DFT results

| formula | space group | theory | remark | result |
|---|---|---|---|---|
| tetragonal Br$_{4}$OW | I4 | r2SCAN+rVV10 and r2SCAN | signs depend on the cell's orientation | piezoelectric strain coefficient (d14) -0.3 pC/N; piezoelectric strain coefficient (d15) 4.9 pC/N; piezoelectric strain coefficient (d31) -7.7 pC/N; piezoelectric strain coefficient (d33) 28.3 pC/N |
| CaAlSiN3 | P21 | DFT (r2SCAN) | - | mean on site force constant (Ca) 130 N/m; mean on site force constant (Al) 364 N/m; mean on site force constant (Si) 547 N/m; mean on site force constant (N) 341 N/m |